First-principles data

We ran r2SCAN meta-GGA on S on Si's site next to interstitial O in diamond cubic Si in Fd-3m (net spin 1 μB at charge +1 and 0 μB at charge 0, in a metastable form at charge 0) (remark: such energies were too low in their lab check) and found that its vertical emission energy for radiative capture of an electron by the defect in charge state +1 is 0.07 eV, its vertical optical ionization energy, electron to the conduction band, initial charge state 0 is 0.17 eV, its vertical PL energy, valence band hole captured by the defect at q = 0 is 0.60 eV and its vertical optical ionization energy, hole to the valence band, initial charge state +1 is 0.71 eV.
When a Sb atom occupying a B lattice site in c-BAs (total spin moment of 1 μB in the +1 charge state and 0 μB in the 0 charge state) is calculated with HISS (remark: such values missed their lab check), the vertical emission energy for radiative capture of an electron by the defect in charge state +1 is 0.34 eV, the vertical optical ionization energy, electron to the conduction band, initial charge state 0 is 0.82 eV, the vertical PL energy, valence band hole captured by the defect at q = 0 is 1.33 eV and the vertical optical ionization energy, hole to the valence band, initial charge state +1 is 1.81 eV.
When a N vacancy next to a Ge atom occupying an Al lattice site in wurtzite AlN (total spin moment of 1 μB in the +1 charge state and 0 μB in the 0 charge state) is calculated with HISS (remark: such values missed their lab check), the vertical emission energy for radiative capture of an electron by the defect in charge state +1 is 1.76 eV, the vertical optical ionization energy, electron to the conduction band, initial charge state 0 is 3.50 eV, the vertical PL energy, valence band hole captured by the defect at q = 0 is 3.12 eV and the vertical optical ionization energy, hole to the valence band, initial charge state +1 is 4.86 eV.
When a Cr atom occupying a Ti lattice site in rutile (TiO$_2$) (total spin moment of 1 μB in the +1 charge state and 2 μB in the 0 charge state) is calculated with DD-r2SCAN (remark: a lower electronic state was found; depends on the cell's size; such values missed their lab check), the vertical emission energy for radiative capture of an electron by the defect in charge state +1 is 1.63 eV.
We ran DD-r2SCAN on a Bi atom occupying an Al lattice site in alpha-Al$_2$O$_3$ (total spin moment of 1 μB in the +1 charge state and 0 μB in the 0 charge state) (remark: such values missed their lab check) and found that its vertical emission energy for radiative capture of an electron by the defect in charge state +1 is 5.00 eV, its vertical optical ionization energy, electron to the conduction band, initial charge state 0 is 7.57 eV, its vertical PL energy, valence band hole captured by the defect at q = 0 is 2.57 eV and its vertical optical ionization energy, hole to the valence band, initial charge state +1 is 5.15 eV.
When a S atom occupying an O lattice site in HfZrO$_4$ in Pc (O site, CN = 1 Hf + 2 Zr, ⟨d⟩ = 2.11 Å, M = 0 μB (q = 0) and 1 μB (q = -1), metastable geometry for q = 0) is calculated with r2SCAN meta-GGA (remark: the host also self-traps holes; such energies were too low in their lab check), the vertical PL energy, valence band hole captured by the defect at q = -1 is 3.87 eV.
We ran DD-r2SCAN on a Si vacancy next to an Al atom occupying a Si lattice site in 4H-SiC in P6$_3$mc (hexagonal and quasi-cubic Si sites, net spin 1 μB at charge 0 and 2 μB at charge -1, metastable configuration at charge 0) (remark: the same atoms are lower as another defect; may be a broken-symmetry spin state; the spin is unsure; the pair isn't bound at some charges; such values missed their lab check) and found that its vertical emission energy for radiative capture of an electron by the defect in charge state 0 is 2.55 eV, its vertical optical ionization energy, electron to the conduction band, initial charge state -1 is 3.13 eV, its vertical PL energy, valence band hole captured by the defect at q = -1 is 0.37 eV and its vertical optical ionization energy, hole to the valence band, initial charge state 0 is 0.95 eV.
We ran HISS on a C atom occupying an O lattice site in MgO in Fm$\bar{3}$m (total spin moment of 3 μB in the +1 charge state and 2 μB in the 0 charge state) (remark: such values missed their lab check) and found that its vertical emission energy for radiative capture of an electron by the defect in charge state +1 is 3.39 eV, its vertical optical ionization energy, electron to the conduction band, initial charge state 0 is 6.00 eV, its vertical PL energy, valence band hole captured by the defect at q = 0 is 1.81 eV and its vertical optical ionization energy, hole to the valence band, initial charge state +1 is 4.42 eV.
When a Ni atom occupying a Ti lattice site in tetragonal SrTiO$_3$ (total spin moment of 0 μB in the 0 charge state and 1 μB in the -1 charge state) is calculated with HISS (remark: one charge is never the lowest (negative U); depends on the cell's size; may include a distortion of the host itself; such values missed their lab check), the vertical emission energy for radiative capture of an electron by the defect in charge state 0 is 1.63 eV and the vertical optical ionization energy, hole to the valence band, initial charge state 0 is 2.43 eV.
We ran DD-r2SCAN on interstitial H next to interstitial O in monoclinic HfO2 in P21/c (net spin 1 μB at charge -2 and 0 μB at charge -3, in a metastable form at charge -2) (remark: one charge is never the lowest (negative U); the pair isn't bound at some charges; such values missed their lab check) and found that its vertical emission energy for radiative capture of an electron by the defect in charge state -2 is 1.16 eV and its vertical optical ionization energy, electron to the conduction band, initial charge state -3 is 4.90 eV.
When an Ag atom occupying a Ge lattice site in rutile GeO$_2$ (total spin moment of 2 μB in the -1 charge state and 1 μB in the -2 charge state) is calculated with DD-r2SCAN (remark: such values missed their lab check), the vertical emission energy for radiative capture of an electron by the defect in charge state -1 is 0.44 eV, the vertical optical ionization energy, electron to the conduction band, initial charge state -2 is 2.37 eV, the vertical PL energy, valence band hole captured by the defect at q = -2 is 2.63 eV and the vertical optical ionization energy, hole to the valence band, initial charge state -1 is 4.56 eV.
When Fe on Zr's site in monoclinic ZrO2 in P21/c (net spin 5 μB at charge +1 and 4 μB at charge 0) is calculated with HSE06 hybrid DFT (remark: the spin is unsure; such energies were too low in their lab check), the vertical emission energy for radiative capture of an electron by the defect in charge state +1 is 3.23 eV.
We ran HISS on a substitutional Li atom in diamond (C) (total spin moment of 1 μB in the -2 charge state and 0 μB in the -3 charge state) (remark: an unsure charge correction; such values missed their lab check) and found that its vertical emission energy for radiative capture of an electron by the defect in charge state -2 is 1.12 eV, its vertical optical ionization energy, electron to the conduction band, initial charge state -3 is 1.50 eV, its vertical PL energy, valence band hole captured by the defect at q = -3 is 4.52 eV and its vertical optical ionization energy, hole to the valence band, initial charge state -2 is 4.90 eV.
We ran r2SCAN meta-GGA on a Co atom occupying an Y lattice site in bixbyite Y$_2$O$_3$ (at the Y site with 6 O neighbors (average distance 2.28 Å), spin moment 4 μB in the 0 charge state and 3 μB in the -1 charge state) (remark: the host also self-traps holes; such energies were too low in their lab check) and found that its vertical PL energy, valence band hole captured by the defect at q = -1 is 0.82 eV and its vertical optical ionization energy, hole to the valence band, initial charge state 0 is 2.79 eV.
We ran HSE06 hybrid DFT on a Cr atom occupying a Cd lattice site in zinc-blende CdTe in F$\bar{4}$3m (total spin moment of 3 μB in the +1 charge state and 4 μB in the 0 charge state) (remark: such energies were too low in their lab check) and found that its vertical emission energy for radiative capture of an electron by the defect in charge state +1 is 1.25 eV and its vertical optical ionization energy, hole to the valence band, initial charge state +1 is 0.27 eV.
When a N-on-O antisite defect in sinoite (Si$_2$N$_2$O) (total spin moment of 1 μB in the 0 charge state and 0 μB in the -1 charge state) is calculated with DD-r2SCAN (remark: such values missed their lab check), the vertical emission energy for radiative capture of an electron by the defect in charge state 0 is 3.81 eV, the vertical optical ionization energy, electron to the conduction band, initial charge state -1 is 6.12 eV, the vertical PL energy, valence band hole captured by the defect at q = -1 is 1.92 eV and the vertical optical ionization energy, hole to the valence band, initial charge state 0 is 4.23 eV.
We ran HSE06 hybrid DFT on a N-on-B antisite defect in h-BN (total spin moment of 0 μB in the +2 charge state and 1 μB in the +1 charge state) (remark: such energies were too low in their lab check) and found that its vertical emission energy for radiative capture of an electron by the defect in charge state +2 is 4.83 eV and its vertical optical ionization energy, hole to the valence band, initial charge state +2 is 0.71 eV.
When a F atom occupying an O lattice site next to a C atom occupying a Si lattice site in alpha-quartz SiO$_2$ (M$_{tot}$ = 0 μ_B at q = +1, M$_{tot}$ = 1 μ_B at q = 0, metastable state at q = +1) is calculated with HSE06 hybrid DFT (remark: it has rearranged away from the named sites; such energies were too low in their lab check), the vertical emission energy for radiative capture of an electron by the defect in charge state +1 is 0.83 eV, the vertical optical ionization energy, electron to the conduction band, initial charge state 0 is 5.41 eV, the vertical PL energy, valence band hole captured by the defect at q = 0 is 2.41 eV and the vertical optical ionization energy, hole to the valence band, initial charge state +1 is 6.99 eV.
When the F interstitial next to a Sc atom occupying a Ga lattice site in wurtzite GaN in P6$_3$mc (total spin moment of 1 μB in the 0 charge state and 0 μB in the -1 charge state) is calculated with HISS (remark: one charge is never the lowest (negative U); such values missed their lab check), the vertical emission energy for radiative capture of an electron by the defect in charge state 0 is 1.01 eV and the vertical optical ionization energy, hole to the valence band, initial charge state 0 is 3.04 eV.
We ran HSE06 hybrid DFT on Al on Si's site next to O on N's site in beta-Si3N4 in P63/m (on the N site with 3 Si neighbours at a mean 1.73 Å, net spin 1 μB at charge -1 and 0 μB at charge -2) (remark: one charge is never the lowest (negative U); the pair isn't bound at some charges; such energies were too low in their lab check) and found that its vertical emission energy for radiative capture of an electron by the defect in charge state -1 is 0.28 eV, its vertical optical ionization energy, electron to the conduction band, initial charge state -2 is 2.90 eV, its vertical PL energy, valence band hole captured by the defect at q = -2 is 2.87 eV and its vertical optical ionization energy, hole to the valence band, initial charge state -1 is 5.48 eV.
We ran HISS on an As vacancy next to a Sn atom occupying a Ga lattice site in zinc-blende GaAs (M$_{tot}$ = 1 μ_B at q = +1, M$_{tot}$ = 0 μ_B at q = 0, metastable state at q = +1) (remark: one charge is never the lowest (negative U); such values missed their lab check) and found that its vertical emission energy for radiative capture of an electron by the defect in charge state +1 is 0.31 eV, its vertical optical ionization energy, electron to the conduction band, initial charge state 0 is 1.54 eV, its vertical PL energy, valence band hole captured by the defect at q = 0 is 0.18 eV and its vertical optical ionization energy, hole to the valence band, initial charge state +1 is 1.41 eV.
We ran HISS on the H interstitial next to a N atom occupying an O lattice site in bixbyite In$_2$O$_3$ (M$_{tot}$ = 1 μ_B at q = +1, M$_{tot}$ = 0 μ_B at q = 0, metastable state at q = 0) (remark: one charge is never the lowest (negative U); the host also self-traps holes; such values missed their lab check) and found that its vertical PL energy, valence band hole captured by the defect at q = 0 is 0.98 eV and its vertical optical ionization energy, hole to the valence band, initial charge state +1 is 3.48 eV.
When a Ga vacancy next to a Sn atom occupying a Ga lattice site in InGaZnO$_4$ in P2/m (cation-ordered structure, total magnetic moment 1 μB for q = +1 and 2 μB for q = 0, metastable configuration at q = +1) is calculated with HISS (remark: may be a broken-symmetry spin state; one charge is never the lowest (negative U); the spin is unsure; such values missed their lab check), the vertical emission energy for radiative capture of an electron by the defect in charge state +1 is 1.51 eV, the vertical optical ionization energy, electron to the conduction band, initial charge state 0 is 4.01 eV and the vertical optical ionization energy, hole to the valence band, initial charge state +1 is 2.53 eV.
When a Cl atom occupying an O lattice site in Cu$_2$O in Pn$\bar{3}$m (M$_{tot}$ = 1 μ_B at q = 0, M$_{tot}$ = 0 μ_B at q = -1, metastable state at q = -1) is calculated with HSE06 hybrid DFT (remark: it has rearranged away from the named sites; one charge is never the lowest (negative U); such energies were too low in their lab check), the vertical emission energy for radiative capture of an electron by the defect in charge state 0 is 0.34 eV, the vertical optical ionization energy, electron to the conduction band, initial charge state -1 is 0.84 eV, the vertical PL energy, valence band hole captured by the defect at q = -1 is 1.20 eV and the vertical optical ionization energy, hole to the valence band, initial charge state 0 is 1.70 eV.